DFT results

[RPBE] 3-atom Re cluster on the Ir(111) surface, lowest form found, unreacted with the surface (remark: the same calculation in r2SCAN+rVV10 missed its lab check): E_b/n relative to isolated adatoms (positive = attractive) = 0.67 eV, energy cost of splitting off one atom as an isolated adatom = 1.42 eV, energy per metal atom referenced to the bulk phase of the metal = 1.49 eV, per-atom atomization energy of the supported cluster, to free atoms and the bare surface = 5.55 eV
[r²SCAN+rVV10] free-standing wurtzite (P6_3mc) AlN(10-10) slab with 6 cation layers, 3×2 cell, bare, doped with 1 Lu for Al per 92 Å² cell, dopants in the outermost cation layer (remark: not checked against measurements): site-averaged lutetium effective coordination number = 3.0, average Lu–ligand distance in the first coordination shell = 2.098 Å, average q_Bader(Lu) = 1.88 e, average change in host bond vectors far from the dopant sites = 0.00 Å